* bare monoclinic ZrO2(-111), surface Zr atom (bonded to 6 O, and to C of the adsorbate; 0.9 Å below the adsorbate-free surface's top heavy atom) beside intact adsorbed AlMe2Cl, coverage 0.75 per nm²: PBEsol ΔSCF on r2SCAN+rVV10 geometries (remark: its lab check passed, but had no case like this; less sure for a transition metal in a compound) Zr 3d5/2 core-level shift with respect to the substrate line 0.11 eV